Calculated properties

With r2SCAN ΔSCF, we obtain for an O atom (neighbours Ga at 1.85 Å (which has 5 O), In at 2.18 Å (6 O), In at 2.27 Å (6 O), In at 2.45 Å (4 O); 2.81 Å from the defect) at interstitial H (charge -1; as H on metal; nearest metals In at 1.8 Å, Zn at 2.0 Å, Ga at 2.9 Å, Ga at 3.0 Å and Ga at 3.2 Å) in amorphous InGaZnO4 (remark: not checked against measurements; a learned potential made the glass; usually not the lowest form at this charge; includes a lasting rearrangement of the glass; without the cell's charged background, about 0.2 eV higher per unit of positive charge) a ΔEB(O 1s) with respect to the pristine-film O average of -0.05 eV.
Calculations on the reaction O-H* + MoO2Br2 → O-MoO2Br* + HBr at a full inhibitor layer of bis(dimethylamino)dimethylsilane (bound by SiMe2(NMe2)2 + H* → SiC4H12N* + C2H7N; 2.1 per nm²) on amorphous SiO2 with 4.1 OH per 100 Å² of surface (at a gas pressure of 10 Pa, in a 1.45 nm² simulation cell) with transition-state theory on r2SCAN+rVV10 (remark: not checked against measurements; an unconfirmed saddle; one patch of a glass that a learned potential made; the slab has a lower form; with estimated vibrations) yield an Arrhenius activation energy of the reaction from the adsorbed state at 400 °C of 0.80 eV, a lg(A/s⁻¹) for the forward reaction of the adsorbed reactant, T = 400 °C of 13.2, a base-10 logarithm of the unimolecular rate constant from the adsorbed state in s⁻¹ at 400 °C of 7.2, a lg(k_rev/s⁻¹), T = 400 °C of 10.9 and a log10 of the fraction of impinging molecules that react at 400 °C of -4.6.